Calculated properties

When the reaction RhCl(PF3)2* + Si* → Rh(PF3)2* + SiCl* on Rh(211) precovered with 4.5 Si per nm² (1.78 nm² cell) is calculated with harmonic transition-state theory on r2SCAN+rVV10//rev-vdW-DF2 (remark: the same calculation in rev-vdW-DF2 missed its lab check on clean surfaces' barriers; a bond is so stretched that an adsorbate may be little more than its pieces; it may split as it lands; the slab's lower magnetic state isn't used; may be too fast, as any rise to the separated fragments isn't counted), the log10 of the forward rate constant in s⁻¹ (200 °C, per site at unit coverages) is 2.2, the log10 of the forward rate constant in s⁻¹ (300 °C, per site at unit coverages) is 4.1 and the log10 of the forward rate constant in s⁻¹ (400 °C, per site at unit coverages) is 5.4.
We ran harmonic transition-state theory on RPBE//rev-vdW-DF2 on the reaction HCOOH* → CHOH* + O* on Ru(0001) precovered with 5.9 Cl per nm² (1.02 nm² cell) and found that its log10 of the forward rate constant in s⁻¹ (200 °C) is -2.4, its log10 of the forward rate constant in s⁻¹ (300 °C) is 0.1 and its log10 of the forward rate constant in s⁻¹ (400 °C) is 1.9.